Computed values

cubic AlBaO6SrTa in No. 216 | HSE06 hybrid DFT | formation energy per atom -3.13 eV/atom
MoSi2-type FeAl2 in I4/mmm | r2SCAN meta-GGA | site magnetic moment (max.) 0.91 μB | saturation magnetisation μ_0M_s 0.00 T | spin polarization ratio at the Fermi energy (absolute value) 0.00 % | energetic preference for ferromagnetism over the lowest-lying alternative ordering -18 meV per magnetic atom
rhombohedral Co3MnScTa in No. 160 | r2SCAN meta-GGA | density ρ 9.36 g/cm³ | energy relative to the most stable decomposition products 134 meV atom⁻¹ | E_coh per atom 5.03 eV/atom | density of states at the Fermi level 0.68 per eV per atom
Ni16CuSn4PTeSe in I4mm | r2SCAN meta-GGA | density ρ 8.98 g/cm³ | E_coh per atom 4.36 eV/atom | density of states at the Fermi level 0.439 per eV per atom
HgZn6BeTe8 in P-42m, (001) surface | r2SCAN+rVV10 | surface energy 0.48 J m⁻²
LiHf2S4 in Fd-3m, (111) surface | r2SCAN+rVV10 | surface energy 0.92 J m⁻²
cubic ordered V3Ge0.5Si0.5 (201) surface in No. 200 | r2SCAN meta-GGA | surface energy 2.42 J m⁻²
WN2 in P-6m2 | HSE06 hybrid DFT | bulk modulus K at the HSE06 level 398 GPa | shear modulus (HSE06) 259 GPa | E (HSE06) 639 GPa
orthorhombic B4ReU in No. 55 | r2SCAN meta-GGA | cell volume per atom 10.3 Å^3/atom
cubic Al2CMo3 (210) surface in No. 213 | r2SCAN meta-GGA | surface energy 2.42 J m⁻²
monoclinic GaLi4S8SbZn2 (100) surface in No. 5 | r2SCAN+rVV10 | VBM depth below vacuum (semi-local functional) 6.76 eV | E_vac − E_CBM (semilocal DFT) 5.04 eV
orthorhombic Be2GeN4Si in No. 31 | evGW0 | calculated band-gap energy 6.65 eV
rhombohedral B2HfO6Zn in No. 148 | HSE06 hybrid DFT | formation energy per atom -2.64 eV/atom
tetragonal N2SiZn in No. 122 | HSE06 hybrid DFT | total magnetic moment per atom 0.00 Bohr magnetons per atom
tetragonal Al2Li2Rh2SiZn (100) surface in No. 115 | r2SCAN meta-GGA | surface energy 1.29 J m⁻²
hexagonal Al2CsCuZn12 in No. 189 | r2SCAN+rVV10 | average surface energy of the equilibrium crystal shape 0.60 J m⁻² | percentage of total facet area from the dominant form in the equilibrium morphology 48 % | flatness of the equilibrium crystal shape 2.02 | elongation ratio of the Wulff shape 1 | sphericity of the Wulff shape 0.83 | formation energy of a 5 nm nanoparticle 0.072 eV/atom
orthorhombic GeHf2Sc2SeSi2 in No. 63 | r2SCAN meta-GGA | cell volume per atom 18.2 Å^3/atom
orthorhombic AsCoRh in No. 62 | r2SCAN meta-GGA | site magnetic moment (max.) 0.85 μB | saturation magnetisation μ_0M_s 0.25 T | spin polarization ratio at the Fermi energy (absolute value) 48 % | energetic preference for ferromagnetism over the lowest-lying alternative ordering 7 meV per magnetic atom
hexagonal Au3CuTh2 in No. 191 | DFT (PBEsol) | shear modulus μ 40 GPa | Young's modulus E 108 GPa
orthorhombic Cl5Cs3Cu2 in No. 62 | r2SCAN meta-GGA | self-trapping energy for holes 0.69 eV | depth of the hole polaron level 1.54 eV
orthorhombic Ca2NiSi3 in No. 70 | DFT (PBEsol) | total magnetic moment per atom 0.00 Bohr magnetons per atom
orthorhombic BaSe4Ta2 in No. 57 | r2SCAN+rVV10 | formation energy per atom -1.31 eV/atom
BaTi3O7 in P21/m | r2SCAN meta-GGA | bulk modulus 113 GPa
monoclinic Na6O8Si in No. 11 | r2SCAN meta-GGA (remark: the magnetic order is undecided) | site magnetic moment (max.) 0.31 μB | saturation magnetisation μ_0M_s 0.11 T | energetic preference for ferromagnetism over the lowest-lying alternative ordering 0.0 meV per magnetic atom